DFT results

| formula | system | method | remark | infrared intensity lost (per cell, as that of one line of the same height) [km/mol] |
|---|---|---|---|---|
| amorphous SiO₂ slab bearing 4.1 OH per square nanometer of surface | loss peak (mostly the O-H stretch of OH bonded to Si; the higher in wavenumber of 2 such) in the infrared difference spectrum (after less before, reacting groups only, field normal to the surface, 20 cm-1 line width) of the step O-H* + SiMe3(OEt) → O-SiMe2(OEt)* + CH4, lateral cell size 1.5 nm² | r2SCAN+rVV10 | not checked against measurements; one small patch, and a learned potential made the glass; the product may have lower forms | 60 |
| amorphous InGaZnO₄ slab bearing 6.9 OH per square nanometer of surface | loss peak (mostly the rock of CH3 bonded to C) in the infrared difference spectrum (after less before, reacting groups only, field normal to the surface, 20 cm-1 line width) of the step O-AlMe(OiPr)* + H2O → O-Al(OH)(OiPr)* + CH4 (earlier: AlMe2(OiPr) monomer binds at O-H and loses Me as CH4), lateral cell size 1.2 nm² | r2SCAN+rVV10 | not checked against measurements; one small patch, and a learned potential made the glass; the product may have lower forms | 2.9 |